GGA-PBEsol run on WSiC2 (P3m1), (11-20) surface, 6.2 Å film finished: mean NN distance = 1.881 Å, z_max − z_min of the slab's atomic positions = 4.911 Å, minimum interatomic distance = 1.797 Å
GGA-PBE run on hexagonal Mn3Ga (P63/mmc), (0001) surface, 6.3 Å film (remark: not the ground state; doubtful) finished: mean NN distance = 2.500 Å, z_max − z_min of the slab's atomic positions = 4.877 Å, minimum interatomic distance = 2.407 Å
GGA-PBE run on HfTaSi (#69), (110) surface plane, 6.7 Å film finished: mean NN distance = 2.655 Å, z_max − z_min of the slab's atomic positions = 5.477 Å, minimum interatomic distance = 2.581 Å
GGA-PBEsol run on TiFe, (110) film, about 8 Å thick, with Ru for the outermost Fe finished: mean NN distance = 2.524 Å, thickness d from the bottommost to the topmost atom = 6.389 Å, substituent–host nearest-neighbor distance in the film = 2.520 Å